According to DFT (r2SCAN), Ca$_2$Cu$_4$ZnSi$_3$ [P$\bar{4}$m2] has a volume per atom of 16.2 Å^3/atom.